Crystal & Space group & Theory & Result & observed \\
\hline
Sm2O3 & C2/m & DFT (r2SCAN) & density 7.72 g/cm³; energy above competing phases 14 meV/atom & density 7.43 g/cm³ (monoclinic) \\
ErNa$_{2}$I$_{4}$F & Immm, No. 71 & DFT (r2SCAN) & density 4.10 g/cm³; energy above competing phases 78 meV/atom & - \\
Cd & P$\bar{3}$m1, No. 164 & r2SCAN+rVV10 & density 8.68 g/cm³; cohesive energy 1.32 eV/atom; states at Fermi level 0.30 per eV per atom & Cd (P63/mmc): cohesive energy 1.16 eV per atom (sublimation energy); Cd (hexagonal, P63/mmc): density 8.65 g/cm³ (298 K) \\
Au$_{4}$Sc$_{4}$Sr & P4/nmm, No. 129 & DFT (r2SCAN) & density 8.68 g/cm³; cohesive energy 4.27 eV/atom; states at Fermi level 0.78 per eV per atom & - \\
La$_{2}$NaH$_{2}$S$_{2}$ & R$\bar{3}$m, No. 166 & DFT (r2SCAN) & density 4.13 g/cm³; cohesive energy 4.30 eV/atom; states at Fermi level 0.333 per eV per atom & - \\
Zn$_{2}$BaSi$_{2}$O$_{7}$ & Cmcm, No. 63 & DFT (r2SCAN) & density 4.31 g/cm³; energy above competing phases -3 meV/atom; cohesive energy 5.53 eV/atom & - \\
molybdomenite (PbSeO$_{3}$) & - & DFT (r2SCAN) & density 6.95 g/cm³; energy above competing phases -57 meV/atom; cohesive energy 3.89 eV/atom & density 7 g/cm³ (monoclinic, 298 K) \\
LuRb$_{3}$I$_{6}$ & P2$_{1}$/c, No. 14 & r2SCAN+rVV10 & density 4.38 g/cm³; energy above competing phases 20 meV/atom; cohesive energy 3.23 eV/atom & - \\
BaNaSb & Pnma, No. 62 & r2SCAN+rVV10 & density 4.52 g/cm³; energy above competing phases -77 meV/atom; cohesive energy 3.12 eV/atom & - \\
Nb$_{4}$TiSb$_{4}$ & I4/m, No. 87 & DFT (LDA) & density 8.29 g/cm³; states at Fermi level 0.50 per eV per atom & - \\
sulvanite-type TaCu$_{3}$S$_{4}$ & - & DFT (r2SCAN) & density 5.01 g/cm³; energy above competing phases -64 meV/atom; cohesive energy 4.65 eV/atom & - \\
Sr$_{2}$Sb & I4/mmm, No. 139 & DFT (r2SCAN) & density 4.35 g/cm³; energy above competing phases 31 meV/atom; cohesive energy 3.09 eV/atom; states at Fermi level 0.28 per eV per atom & - \\
Bi2O2Se & I4/mmm & r2SCAN+rVV10 & density 9.58 g/cm³; energy above competing phases -70 meV/atom; cohesive energy 3.81 eV/atom & - \\
TcThSi & Pnma, No. 62 & DFT (r2SCAN) & density 10.15 g/cm³; energy above competing phases -10 meV/atom; cohesive energy 6.27 eV/atom; states at Fermi level 0.73 per eV per atom & - \\
Cu2YCsP2 & P-3m1 & BEEF-vdW & density 5.05 g/cm³; states at Fermi level 0.12 per eV per atom & - \\
InScS$_{3}$ & I4$_{1}$/amd, No. 141 & DFT (r2SCAN) & density 3.63 g/cm³; energy above competing phases 29 meV/atom; cohesive energy 4.51 eV/atom & - \\
Pt$_{2}$Cs$_{2}$Ge & Immm, No. 71 & DFT (PBE) & density 5.05 g/cm³; cohesive energy 3.48 eV/atom; states at Fermi level 0.61 per eV per atom & - \\
HfThSb & I4/mmm, No. 139 & r2SCAN+rVV10 & density 11.15 g/cm³; energy above competing phases 35 meV/atom; cohesive energy 5.97 eV/atom; states at Fermi level 0.67 per eV per atom & - \\
Mg$_{2}$BaSb$_{2}$ & Pnma, No. 62 & r2SCAN+rVV10 & density 4.55 g/cm³; energy above competing phases 41 meV/atom; cohesive energy 3.21 eV/atom & Mg2BaSb2 (Al2CaSi2 type, P-3m1): density 4.47 g/cm³ (X-ray density) \\
NiBaKF$_{7}$ & P2$_{1}$/m, No. 11 & r2SCAN+U & density 4.03 g/cm³; energy above competing phases 37 meV/atom & - \\
PdScGd & P$\bar{6}$2m, No. 189 & DFT (r2SCAN) & density 7.30 g/cm³; energy above competing phases 35 meV/atom; cohesive energy 4.64 eV/atom; states at Fermi level 0.82 per eV per atom & - \\
AgRbH$_{2}$ & I$\bar{4}$2d, No. 122 & DFT (r2SCAN) & density 4.64 g/cm³; cohesive energy 2.19 eV/atom & - \\
PtPdMg & Cmmm, No. 65 & DFT (r2SCAN) & density 11.76 g/cm³; energy above competing phases 7 meV/atom; cohesive energy 4.48 eV/atom; states at Fermi level 0.44 per eV per atom & - \\
Y2WO6 & I-42m & DFT (r2SCAN) & density 6.51 g/cm³; cohesive energy 6.98 eV/atom & Y2WO6 (P21/m): density 6630 kg/m³, or 6.63 g/cm³ \\
Pb & Fm$\bar{3}$m, No. 225 & DFT (r2SCAN) & density 11.04 g/cm³; energy above competing phases -2 meV/atom; cohesive energy 2.82 eV/atom; states at Fermi level 0.49 per eV per atom & density 11.35 g/cm³ (at STP), cohesive energy 2.04 eV per atom (sublimation energy) \\
NiCoP & Pnma, No. 62 & DFT (r2SCAN) & density 7.75 g/cm³; energy above competing phases -20 meV/atom; cohesive energy 4.76 eV/atom; states at Fermi level 0.25 per eV per atom & - \\
BiTlO$_{2}$ & P2$_{1}$/m, No. 11 & r2SCAN+rVV10 & density 8.75 g/cm³; energy above competing phases 43 meV/atom; cohesive energy 3.72 eV/atom & - \\
ThRhGe3 & I4mm & r2SCAN+rVV10 & density 9.56 g/cm³; energy above competing phases 23 meV/atom; cohesive energy 5.59 eV/atom; states at Fermi level 0.29 per eV per atom & - \\
KB$_{3}$Cl$_{3}$ & R$\bar{3}$, No. 148 & DFT (r2SCAN) & density 1.76 g/cm³; energy above competing phases 204 meV/atom; cohesive energy 4.30 eV/atom & - \\
LaSrH$_{5}$ & P4/mmm, No. 123 & DFT (r2SCAN) & density 4.24 g/cm³; cohesive energy 3.13 eV/atom & - \\
NbLiO$_{2}$ & P6$_{3}$/mmc, No. 194 & DFT (r2SCAN) & density 5.75 g/cm³; energy above competing phases -116 meV/atom; cohesive energy 6.03 eV/atom & - \\
TiCs$_{2}$S$_{3}$ & Cmcm, No. 63 & r2SCAN+rVV10 & density 3.70 g/cm³; energy above competing phases -78 meV/atom; cohesive energy 4.28 eV/atom & - \\